Within PBEsol, cubic zirconium nitride (space group Fm-3m, cubic) (uniaxial deformation normal to the (110) planes, Poisson effect suppressed) (remark: not checked against measurements; in r2SCAN an instability sets in before the peak) is found to have an ideal strength under uniaxial strain (first maximum of the true stress) of 50.7 GPa and a critical engineering strain εc at peak tensile stress of 27 %.
Si–O bond cleavage in SiF3-OAl(OH)2(H2O) (aluminum silicate cluster model) by HF with H3O⁺ in aqueous solution (1 M pre-complexed etchant, +3 explicit H2O, associative route) was studied in ωB97M-V/C-PCM//B3LYP-D4 (remark: this method missed its lab check; includes the metal's uptake of water; the metal may hold too few waters; forms with a further bridge, which can be much lower, were left out), where its ΔGRC relative to isolated reactants (T = 25 °C) equals -79.1 kJ/mol, its free energy of the Si–F bond-forming transition state TS1 relative to the isolated reactants at 25 °C equals -54.6 kJ/mol, its Gibbs free energy at 25 °C of adduct intermediate Int1 referenced to the infinitely separated reactants equals -73.7 kJ/mol, its Gibbs free energy of TS2 (2 H transfers) relative to the separated reactants at 25 °C equals -36.6 kJ/mol, its Gibbs free energy of the second intermediate (adduct) relative to the separated reactants at 25 °C equals -50.1 kJ/mol and its ΔG(isolated reactants → TS3) at 25 °C with the Si-O bond forming in TS3 equals -42.7 kJ/mol.
the entrance-channel complex of the gas-phase InF3 + BCl3 → InClF2 + BCl2F exchange reaction (spin singlet) was studied in PW6B95-D3(BJ)//ωB97X-D3(BJ) (remark: not checked against measurements), where its H − H(separated reactants) at 298 K equals -37.6 kJ/mol.
Within optB88-vdW//rev-vdW-DF2, SiH3 adsorbed on Si-terminated MnP-type RhSi(011) (axes b < a < c) precovered with 4.4 PF3 per nm² (slab cell with a surface area of 1.58 nm²) (remark: the same calculation in rev-vdW-DF2 missed its lab check on clean surfaces; an adsorbed state may be short-lived) is found to have an adsorption energy penalty vs. the clean surface (positive = weaker binding) of 0.69 eV.
the aqueous [CuF2(H2O)4]⁺ ion (spin-1 octahedral complex) was studied in ωB97M-V/SMD//B3LYP-D4 with 12 explicit outer waters (remark: a species often fell apart among outer waters), where its intrinsic atomic orbital charge summed over the explicit outer waters equals 0.51 e.
Substitutional Si adjacent to a native C interstitial in cubic carbon (space group Fd-3m, cubic) (charge +1, spin 1/2, about Cs symmetry, nucleus: C with 3 C at 1.30 to 1.40 Å, part of the defect, 1.3 Å from the atom with the most spin) was studied in HSE06, where its ¹³C hyperfine A-tensor eigenvalue closest to zero equals -16.7 MHz, its ¹³C hyperfine principal value A2 (intermediate in magnitude) equals -19.8 MHz, its principal ¹³C hyperfine coupling constant of largest magnitude equals -25.0 MHz and its core contribution to A_iso(¹³C) equals 0.79 MHz.
Within ωB97X-D3(BJ), the transition state of the gas-phase oxidative addition NbHCp2 + NH3 → NbH2(NH2)Cp2 (triplet path) is found to have a magnitude of the imaginary vibrational frequency of 512 cm^-1, a Hirshfeld group charge Q of the atoms originating from the first reactant of 0.06 e and a sum of atomic spin populations over the first reactant of 1.25.
an MFM capacitor at V = 0 (film: Pca21 Hf0.5Zr0.5O2 (001), both electrodes: TiN (111) with Ti termination) (8 cation planes thick, ordered alloy, rock-salt TiN strained to fit the film, abrupt single-domain model, polarization counted from cubic fluorite, with Ta in place of all the outermost cations and 1/2 O added for each outermost cation at its top interface, polarized away from the top interface) was studied in RPBE on r2SCAN+rVV10 geometries (remark: not checked against measurements; the film became distorted at an interface), where its internal electric field along the film normal (positive along the polarization) equals -4.9 MV/cm.
Within r2SCAN, an In atom (with a share of the trapped electrons; neighbours O at 2.07, 2.21, 2.21, 2.38 and 2.42 Å; nearest metal Ga at 2.86 Å; 1.81 Å from the defect) at an O vacancy with one H 3.7 Å away (charge -1; as H on metal; the missing O was bonded to 4 In; the metals nearest to the vacant site are Ga at 1.7 Å, In at 1.7 Å, In at 1.8 Å, In at 3.2 Å and Zn at 3.6 Å) in In-Ga-Zn oxide (amorphous, 4:1:1 metal atomic ratio) (remark: such values missed their lab check, which had only other elements; a learned potential made the glass; it may ionize in a larger cell; metals trap two of the electrons, and in HSE06 such forms are almost never as stable as charge +1; the sign means little, as η is near 1) is found to have a nuclear quadrupole interaction constant C_Q(¹¹⁵In) of -129 MHz and an EFG tensor asymmetry of 0.99.
Ge on La's site next to Ge on La's site in hexagonal La2O3 (space group P-3m1) (in its lowest form at each charge) was studied in DD-r2SCAN (remark: the pair may not be bound; not checked against measurements), where its relaxation volume (charge state +2, electron reservoir at the VBM) equals -3.8 Å3, its trace of the relaxation volume tensor for q = +2, EF at the CBM equals -2.8 Å3, its biaxial strain coefficient of the formation energy ((001) plane, tensile strain positive) in charge state +2, Fermi energy at the valence-band maximum equals 405 meV/%, its dE_f/dε for uniaxial stress ∥ [100] (ε > 0 in tension, q = +2, EF = E_VBM, min. over orientations) equals -109 meV/% and its upper limit over orientations of the formation energy vs. tensile strain slope, uniaxial stress along [100], charge +2, Fermi energy at the valence band edge equals 179 meV/%.
Bi diffusion by exchange with a vacancy in orthorhombic titanium disilicide (space group Cmcm, orthorhombic) (replacing silicon, paired with a silicon vacancy, with a < c < b) was studied in r2SCAN (remark: not checked against measurements; activation energies built on it missed their lab check), where its Em in the (010) plane equals 1.37 eV, its upper bound on the 3D migration barrier equals 2.97 eV and its highest saddle-point energy for solute jumps, relative to the most stable solute–vacancy pair equals 0.58 eV.
An O atom (bonded to 4 Zn; 3.02 Å from the defect) at an O vacancy (charge 0; the missing O was bonded to 2 In and 1 Zn; nearest metals In at 2.0 Å, In at 2.1 Å, Zn at 2.6 Å, Zn at 2.8 Å and Zn at 3.4 Å) in amorphous ternary oxide containing indium and zinc in a mole ratio of 1 to 3 was studied in HSE06 on r2SCAN geometries (remark: such values missed their lab check; a learned potential made the glass; it may ionize in a larger cell; the sign means little, as η is near 1), where its ¹⁷O QCC (C_Q) equals 1.94 MHz.
Al on Hf's site next to W on Hf's site in HfZrO4 (space group Pc) (polar orthorhombic phase, Hf and Zr in alternate (001) planes, charge -2, spin 3/2, about C1 symmetry, nucleus: Zr with 7 O at 2.04 to 2.24 Å, 3.39 Å from the atom with the most spin) was studied in HSE06 (remark: not checked against measurements), where its e²qQ/h (⁹¹Zr) equals 16.3 MHz and its asymmetry parameter of the electric-field-gradient (EFG) tensor equals 0.74.
Within HSE06, La on Hf's site next to interstitial H in HfSiO4 (space group I41/amd) (charge +1, spin 1/2, about C1 symmetry, nucleus: O with 1 Si at 1.65 Å and 1 Hf at 2.08 Å, with the most spin) (remark: the defect's images may have set the spin's place) is found to have an isotropic ¹⁷O HFCC of -59.6 MHz, a ¹⁷O anisotropic HFCC A_aniso (A∥ = A_iso + 2A_aniso) of -89.7 MHz, an oxygen-17 quadrupole coupling constant (QCC) of -8.93 MHz, an asymmetry parameter of the electric-field-gradient (EFG) tensor of 0.81, a Voronoi spin population of the atom of 0.545 electrons and a local s-channel spin population (PAW-sphere projection) of 0.011 electrons.
Within r2SCAN, As substituting for Ga at the Ga-core Lomer edge dislocation in cubic gallium phosphide (space group F-43m, cubic) (Burgers vector 1/2⟨110⟩, line along ⟨110⟩, glide plane (001), core structure: 5/7 ring, one defect per 15.4 Å of line) (remark: not checked against measurements; includes the potential of a charged line, which depends on the cell; the crystal between the cell's cores is strongly sheared) is found to have a charge transition level ε(+2/0) at the dislocation core, relative to the bulk VBM of 1.04 eV.
Within HSE06 on r2SCAN+rVV10 geometries, Ca/Ta co-substituted Pca2₁ Hf0.5Zr0.5O2 (Ca on 3.12% of cation sites, Ta on 6.25% of cation sites) (σ = 0, Zr15Hf14Ta2CaO64 SQS (one configuration), homogeneous P reversal through P4_2/nmc) is found to have a calculated Eg (at the transition state) of 5.56 eV.
zirconium-doped cubic-phase SrTiO3 (Pm-3m) (Zr on 3.7% of Ti sites, 6.2×10²⁰ Zr atoms per cm³) (regularly spaced neutral dopants, constrained to the pristine r2SCAN cell, no SO coupling) was studied in TASK on r2SCAN geometries (remark: not checked against measurements; forms that distort the whole host were lower), where its conduction band velocity normalized to the undoped band's at the level one electron per dopant would reach (corrected for the dopant array's band folding) equals 1.02, its fraction of spectral weight remaining in the unfolded conduction band at the one-electron-per-dopant filling level equals 81 %, its contribution of zirconium orbitals to the conduction band at the hypothetical Fermi surface for one electron per dopant equals 0.2 % and its conduction-band character from the original atom on the dopant site before substitution, at the one-electron-per-dopant Fermi level equals 3.6 %.
Within r2SCAN+rVV10//rev-vdW-DF2, the reaction HCOOH* → HCOO* + H* on Mo(321) precovered with 1.2 C6H6 per nm² (1.67 nm² cell) (remark: the same calculation in rev-vdW-DF2 missed its lab check on clean surfaces' barriers; any barrier to entering the layer is left out) is found to have an apparent activation barrier, referenced to the gas-phase reactant of -1.57 eV.
Within PBEsol, a single Ni adatom at an A step (with a square microfacet) of Rh(111) is found to have a shortest distance to an Rh atom at the bottom of the step of 2.41 Å, an adatom Bader charge at the step's foot of 0.16 e and a magnitude of the Hirshfeld-partitioned spin moment at the step foot of 0.24 μ_B.
Within PBEsol on r2SCAN+rVV10 geometries, an M-phase (P21/c) ZrO2 (001) film with 6 layers of metal ions and vacuum on both sides (2×1 cell, bare, 2 Gd on Zr sites and 1 O vacancy per 54 Å² cell, dopants in the middle layers) (remark: not checked against measurements; includes the doped film's leaving its phase) is found to have an E_sol vs. Gd2O3 (bixbyite, consumed) and ZrO2 (monoclinic, released) of 0.091 eV per Gd and a size of the change in the vacuum-level discontinuity caused by doping of 0.02 eV.
Within ωB97X-D3(BJ), the transition state of the gas-phase protolysis Hf(N(CH3)2)4 + (CH3)3CNH2 → Hf((CH3)3CNH)(N(CH3)2)3 + HN(CH3)2 (via the spin-singlet route) is found to have a length of the developing hydrogen–nitrogen bond of 1.29 Å and a MBO(H···N) for the bond being formed of 0.42.
Within G0W0@ωB97X-D3(BJ)//ωB97X-D3(BJ), gaseous BaCl2 (name: barium dichloride) (remark: not checked against measurements) is found to have a vertical ionization energy from occupied level 2 (counted from the HOMO, degenerate levels as one) of 10.5 eV, a vertical ionization energy from occupied level 3 (counted from the HOMO, degenerate levels as one) of 11.0 eV and a vertical ionization energy from occupied level 4 (counted from the HOMO, degenerate levels as one) of 22.5 eV.
Within r2SCAN, an O atom (neighbours Ga at 1.91 Å (which has 5 O), In at 2.19 Å (6 O), In at 2.20 Å (5 O), In at 2.23 Å (5 O); 2.5 Å from the defect) at interstitial H (charge -1; as H on metal; nearest metals In at 1.8 Å, In at 2.2 Å, Zn at 2.8 Å, In at 3.2 Å and Ga at 3.4 Å) in amorphous In-Ga-Zn oxide (In:Ga:Zn = 3:2:1) (remark: such values missed their lab check; a learned potential made the glass; usually not the lowest form at this charge) is found to have a ¹⁷O QCC (C_Q) of -1.62 MHz and an EFG tensor asymmetry of 0.45.
Within HSE06 on r2SCAN+rVV10 geometries, In-doped monoclinic HfO2 (P21/c) with In on 6.25% of cation sites and charge-compensating vacancies on 1.56% of O sites (epitaxially strained to the (001) plane of the polar phase at +2% biaxial strain, in its own lowest-energy orientation, single Hf30In2O63 SQS) (remark: not checked against measurements) is found to have a highest occupied state relative to that of the polar Pca2_1 film (anion alignment) of 0.10 eV and an anion-aligned conduction band edge, with the polar Pca21 film's conduction band edge as zero of 0.04 eV.